K3NaO6Zr2 (C2/m); r2SCAN shifted to the HSE06 gap; refractive index at 589 nm (perpendicular to the ab plane) 1.82; refractive index at 589 nm (along b) 1.87; refractive index at 589 nm (along a) 1.87